Formula; Symmetry; System; Method; Remark; Result
ordered In0.125Ga0.625Al0.25N; I-4m2; (001) biaxial strain, ε = +0.5%; MACE-MPA-0+D3(BJ) (machine-learned potential); -; "energy relative to the unstrained cell 0.343 meV/atom; mean in-plane stress, positive in tension 0.989 GPa"
M'-YTaO4; P2/c; +1% uniaxial strain along [010]; PET-OMAD-S (machine-learned potential); -; "energy relative to the unstrained cell 0.533 meV/atom; uniaxial stress, positive in tension 1.374 GPa"
Pb2GeSe3; P-3m1; (10-10) biaxial strain, ε = +1%; PBE; -; "energy relative to the unstrained cell 1.554 meV/atom; mean in-plane stress, positive in tension 0.889 GPa"
SiO2; C2/c; -0.75% biaxial strain in the (001) plane; PBE; -; "energy relative to the unstrained cell 0.553 meV/atom; mean in-plane stress, positive in tension -0.505 GPa"
ordered NbWAs1.5P2.5; Cm; [010] axis strained uniaxially by -2%; r2SCAN; -; "energy relative to the unstrained cell 4.509 meV/atom; uniaxial stress, positive in tension -4.780 GPa"
CdZnS2; P3m1; -1% biaxial strain in the (11-20) plane; PBE; -; "energy relative to the unstrained cell 1.303 meV/atom; mean in-plane stress, positive in tension -0.902 GPa"
ordered PbZr0.5Ti0.5O3; P4mm; [110] axis strained uniaxially by -3%; PET-OMAD-S+D3(BJ) (machine-learned potential); doubtful: it relaxed to a cell whose proportions differ from the given one's by over 8%; "energy relative to the unstrained cell 6.785 meV/atom; uniaxial stress, positive in tension -5.474 GPa"
Rb2SBr3I3; R3m; applied [0001]–[1-100] shear of +4.5%; PBEsol; -; "energy relative to the unstrained cell 1.328 meV/atom; shear stress 0.303 GPa"
phosphorus(III) iodide; R-3; [1-100] axis strained uniaxially by -0.5%; MACE-MPA-0+D3(BJ) (machine-learned potential); doubtful: it relaxed to a cell whose proportions differ from the given one's by over 8%; "energy relative to the unstrained cell 0.105 meV/atom; uniaxial stress, positive in tension -0.214 GPa"
ordered Ba0.5Sr0.5TiO3; Fm-3m; [001] axis strained uniaxially by +1.6%; PBE; -; "energy relative to the unstrained cell 2.263 meV/atom; uniaxial stress, positive in tension 3.584 GPa"
ordered Ba0.5Sr0.5ZrO3; P4/mmm; (001) biaxial strain, ε = -1%; PBEsol; -; "energy relative to the unstrained cell 3.748 meV/atom; mean in-plane stress, positive in tension -3.956 GPa"
GeSc2S2Te2; -; nanosheet, ε_biax = +2% in plane; PBEsol; -; "energy relative to the unstrained cell 6.535 meV/atom; mean in-plane stress, positive in tension 2.988 N/m"